Q: What does RPBE give for N diffusion along the coincidence interface of Ru(0001) with O-terminated α-quartz SiO2(0001) (matched at 13:4 surface cells, rotated by 13.9°, SiO2 strained by -0.9% and -0.9%) (remark: the same calculation in r2SCAN missed its lab check; an idealized interface; some host atoms leave their sites in the lowest form)?
A: The interstitial N energy relative to the most stable N site there is 0.00 eV.

Task: estimate the DFT (r2SCAN) result for N diffusion along the coincidence interface of Ru(0001) with Al-terminated α-Al2O3(0001) (matched at 3:1 surface cells, rotated by 30°, Al2O3 strained by -1.6% and -1.6%) (remark: this method missed its lab check; an idealized interface; some host atoms leave their sites in the lowest form; the cell's two interfaces act on each other across the thin layer).
Answer: interstitial N energy relative to the most stable N site there 0.00 eV